DFT results

formula, symmetry, case, functional, remark, surface energy [J/m2]
TiTaO4, I4_1md, (100) surface, r2SCAN, -, 0.86
AsSe2, C2, (111) surface, r²SCAN+D4, may be polar, 0.37
ThNb2N4, Cmcm, (110) surface, r2SCAN, -, 1.51
Sc5SiSe5, C2/m, (101) surface, r2SCAN, -, 0.62